Mg5Sr (space group #191); HSE06; density of states within about 0.4 eV of the Fermi level 0.493 states/eV per atom
Zr2Sb (space group #139); HSE06; density of states within about 0.4 eV of the Fermi level 0.534 states/eV per atom
Ga2RhSr6 (space group #157), neutral vacancy on the strontium sublattice (VSr) (12-fold site), 27-site supercell; optB88-vdW; density of states within about 0.4 eV of the Fermi level 0.765 states/eV per atom
Cu2Pt7Ca3 (space group #12), neutral vacancy on the calcium sublattice (VCa) (16-fold site), 36-site supercell; optB88-vdW; density of states within about 0.4 eV of the Fermi level 0.510 states/eV per atom
Ag2K3F7 (space group #68), neutral vacancy on the silver sublattice (VAg), 24-site supercell; PBEsol; density of states within about 0.4 eV of the Fermi level 0.385 states/eV per atom
NiPdZr2Ge4 (space group #6), substitutional indium on the germanium site (InGe) (next to 3 Ge, 2 Ni, 2 Pd and 2 Zr), 1-in-16 replacement; LDA; density of states within about 0.4 eV of the Fermi level 0.381 states/eV per atom
Ni3Mg2Si Laves phase, neutral silicon-on-nickel antisite (SiNi), 24-site supercell; SCAN; density of states within about 0.4 eV of the Fermi level 0.427 states/eV per atom
Rh (space group Fm-3m), Zr substituting for Rh, 1 in 27; rev-vdW-DF2; density of states within about 0.4 eV of the Fermi level 1.346 states/eV per atom
Ti4ZnGe7 (space group I-4m2), neutral Zn vacancy, 48-atom cell; LDA; density of states within about 0.4 eV of the Fermi level 0.453 states/eV per atom
PtSSe (space group #164), neutral vacancy on the selenium sublattice (VSe), 24-site supercell; rev-vdW-DF2; density of states within about 0.4 eV of the Fermi level 0.282 states/eV per atom
CoRuMo2Ta4 (space group #166); PBEsol; density of states within about 0.4 eV of the Fermi level 0.516 states/eV per atom; spin polarisation near the Fermi level 26.00 %; largest spin moment on one atom 1.050 μB
cubic Laves phase Co2Nb; r²SCAN+rVV10; density of states within about 0.4 eV of the Fermi level 1.440 states/eV per atom
GaIn3PSb3 (space group #160), neutral vacancy on the antimony sublattice (VSb) (next to 4 In), 32-site supercell; PBEsol; density of states within about 0.4 eV of the Fermi level 0.177 states/eV per atom
AlZrHf2 (space group #123), neutral aluminum-on-zirconium antisite (AlZr), 32-site supercell; r2SCAN; density of states within about 0.4 eV of the Fermi level 0.783 states/eV per atom
PdLaP (space group #194), substitutional barium on the lanthanum site (BaLa), 1-in-8 replacement; LAK (remark: doubtful); density of states within about 0.4 eV of the Fermi level 0.167 states/eV per atom
2H-niobium diselenide, substitutional antimony on the selenium site (SbSe), 1-in-36 replacement; rev-vdW-DF2 (remark: doubtful: the cells may differ in a second way, such as a distortion that only some of them made, so their differences needn't come from the stated change); density of states within about 0.4 eV of the Fermi level 0.717 states/eV per atom